{"formula": "trigonal Mg₂SiO₄", "sg": "P3̄m1", "case": "Bi substitutional on Si, 1 of 6 replaced", "xc": "TASK", "total magnetization of the cell [Bohr magnetons]": 0.994, "largest on-site spin moment [Bohr magnetons]": 0.286}
{"formula": "Ta2VO6", "sg": "P42/mnm", "case": "Te substituting for Ta, 1 in 8", "xc": "r²SCAN", "remark": "not the ground state", "total magnetization of the cell [Bohr magnetons]": 11, "largest on-site spin moment [Bohr magnetons]": 2.132}